| crystal | case | method | remark | result |
|---|---|---|---|---|
| hydroxylated α-Al2O3(0001), with 15.3 bridging OH per nm² | Br atom (bonded to 3 F, and to O of the surface) of intact adsorbed BrF3, coverage 0.73 per nm² | r²SCAN ΔSCF on r²SCAN+rVV10 geometries | its lab check passed, but had no case like this; less sure, as electrons probably drifted into a level that the hole pulls down | Br 3d5/2 binding energy (referenced to the vacuum level of the adsorbate-free surface, calibrated to one measured line) 78.10 eV |
| bare (0001)-oriented ruthenium surface | Br atom (bonded to H, and to Ru of the surface) of intact adsorbed HBr, coverage 0.99 per nm² | RPBE ΔSCF on r²SCAN+rVV10 geometries | at best metastable, as a reacted form is lower | binding energy Eb of the bromine 3d5/2 level with respect to the Fermi energy after calibration to one experimental line 70.61 eV |
| amorphous HfO2 surface with OH at an areal density of 6.7 nm⁻² | Br atom (bonded to Hf, and to Hf of the surface) of intact adsorbed HfBr4, coverage 0.84 per nm² | r²SCAN ΔSCF on r²SCAN+rVV10 geometries | its lab check passed, but had no case like this; one small patch, and a learned potential made the glass | Br 3d5/2 binding energy (referenced to the vacuum level of the adsorbate-free surface, calibrated to one measured line) 73.31 eV |
| bare NiAl(110) | Br atom (bonded to Ti, and to Al of the surface; one of 4 alike) of intact adsorbed TiBr4, coverage 1.08 per nm² | r²SCAN ΔSCF on r²SCAN+rVV10 geometries | its lab check passed, but had no case like this | binding energy Eb of the bromine 3d5/2 level with respect to the Fermi energy after calibration to one experimental line 68.98 eV |
| pristine RuAl(110) | Br atom (bonded to Ti, and to Ru of the surface; one of 4 alike) of intact adsorbed TiBr4, coverage 1.00 per nm² | RPBE ΔSCF on r²SCAN+rVV10 geometries | its lab check passed, but had no case like this; partly dissociated, with a bond stretched by over 18%; at best metastable, as a reacted form is lower | binding energy Eb of the bromine 3d5/2 level with respect to the Fermi energy after calibration to one experimental line 68.95 eV |